According to MS-PBEl, Zr5Ag (P4/mmm) has a density of states within about 0.2 eV of the Fermi level of 1.081 states/eV per atom.

According to GGA-PBEsol, Ga1 Rh2 Ta1 (P4/mmm) has a density of states within about 0.2 eV of the Fermi level of 0.468 states/eV per atom, a mean Fermi velocity of 6.165 10⁵ m/s, a shear modulus (Hill average) of 107.7 GPa, a Young's modulus (Hill average) of 281.0 GPa, an elastic constant C11 of 402.1 GPa and an elastic constant C12 of 139.0 GPa.

According to HSE06, Al2 Ni1 (Immm) has a density of states within about 0.2 eV of the Fermi level of 0.205 states/eV per atom and a mean Fermi velocity of 9.724 10⁵ m/s.

According to HISS, Hf1 Mo4 (R3̄m) has a density of states within about 0.2 eV of the Fermi level of 0.345 states/eV per atom.